First-principles data

Task: estimate the r²SCAN+rVV10 with HSE06 band edges result for a Li-on-Zn substitution in stannite-type Cu$_{2}$ZnSiTe$_{4}$.
Answer: (0/−1) defect level above the top of the valence band 0.04 eV and (0/−1) defect level below the bottom of the conduction band 0.99 eV

Task: estimate the r²SCAN with HSE06 band edges result for a Zn-on-Sc substitution in cubic Sc$_{2}$O$_{3}$ (space group Ia-3, cubic) (Wyckoff site 8a, x = 0, y = 0, z = 0).
Answer: (0/−1) defect level above the top of the valence band 1.23 eV and (0/−1) defect level below the bottom of the conduction band 4.47 eV

Q: What does HSE06 hybrid DFT give for interstitial O in AuAsO$_{4}$ (space group C2/c, monoclinic) (remark: further charges may be stable)?
A: The (+1/0) defect level above the top of the valence band is 1.00 eV, the (+1/0) defect level below the bottom of the conduction band is 2.72 eV, the (0/−1) defect level above the top of the valence band is 3.15 eV and the (0/−1) defect level below the bottom of the conduction band is 0.57 eV.

Task: estimate the r²SCAN with HSE06 band edges result for a Ba-on-Pd antisite in BaPdTeO$_{6}$ (space group P312, trigonal) (remark: further charges may be stable).
Answer: (−1/−2) defect level above the top of the valence band 1.72 eV and (−1/−2) defect level below the bottom of the conduction band 1.60 eV

Q: What does DD-RSH-CAM give for a Te vacancy defect in Nb$_{3}$Sb$_{2}$Te$_{5}$ (space group I-43m, cubic) (crystallographic site 8c, frac. coords. [0.34, 0.34, 0.34])?
A: The (−1/−2) defect level above the top of the valence band is 0.92 eV, the (−1/−2) defect level below the bottom of the conduction band is 0.18 eV, the (−2/−3) defect level above the top of the valence band is 1.03 eV and the (−2/−3) defect level below the bottom of the conduction band is 0.07 eV.

Q: What does DD-RSH-CAM give for Mg on Cu's site in TlCuThSe3 (space group Cmcm) (remark: further charges may be stable)?
A: The (+1/0) defect level above the top of the valence band is 2.30 eV and the (+1/0) defect level below the bottom of the conduction band is 0.04 eV.

Q: What does r²SCAN+rVV10 with HSE06 band edges give for W vacancy in W3Se4S2 (space group P-6m2) (site 2h at 1/3 2/3 0.32) (remark: The perfect crystal gains by a distortion that a defect or a carrier set off in another calculation, so it is probably unstable at 0 K, and these numbers are for the undistorted form)?
A: The (0/−1) defect level above the top of the valence band is 0.77 eV and the (0/−1) defect level below the bottom of the conduction band is 0.30 eV.

Q: What does HSE06 hybrid DFT give for an As-on-N substitution in alpha-Si$_{3}$N$_{4}$ (crystallographic site 6c, frac. coords. [0.0, 0.69, 0.04]) (remark: further charges may be stable)?
A: The (+2/+1) defect level above the top of the valence band is 0.94 eV, the (+2/+1) defect level below the bottom of the conduction band is 5.20 eV, the (+1/0) defect level above the top of the valence band is 1.23 eV, the (+1/0) defect level below the bottom of the conduction band is 4.91 eV, the (0/−2) defect level above the top of the valence band is 5.21 eV and the (0/−2) defect level below the bottom of the conduction band is 0.93 eV.

Q: What does r²SCAN with HSE06 band edges give for a N-on-Ge antisite in Ge$_{3}$N$_{4}$ (space group P31c, trigonal) (crystallographic site 6c, frac. coords. [0.08, 0.51, 0]) (remark: further charges may be stable)?
A: The (+1/0) defect level above the top of the valence band is 0.81 eV, the (+1/0) defect level below the bottom of the conduction band is 2.99 eV, the (0/−1) defect level above the top of the valence band is 2.47 eV and the (0/−1) defect level below the bottom of the conduction band is 1.33 eV.

Q: What does r²SCAN with HSE06 band edges give for N on O's site in Y3CuO6 (space group P-1) (site 2i at 0.15 0.29 0.39)?
A: The (+3/+2) defect level above the top of the valence band is 0.35 eV, the (+3/+2) defect level below the bottom of the conduction band is 1.91 eV, the (0/−1) defect level above the top of the valence band is 2.01 eV and the (0/−1) defect level below the bottom of the conduction band is 0.24 eV.

Task: estimate the HSE06 hybrid DFT result for P on C's site in Cs2PtC2 (space group P-3m1).
Answer: (+1/0) defect level above the top of the valence band 1.07 eV, (+1/0) defect level below the bottom of the conduction band 0.86 eV, (0/−1) defect level above the top of the valence band 1.81 eV and (0/−1) defect level below the bottom of the conduction band 0.12 eV

Task: estimate the r²SCAN with HSE06 band edges result for a F vacancy defect in Ag$_{2}$ZnAlF$_{7}$ weberite (Wyck. 4e, frac. coords [0, 0.25, 0.86]).
Answer: (+1/−1) defect level above the top of the valence band 2.69 eV and (+1/−1) defect level below the bottom of the conduction band 1.19 eV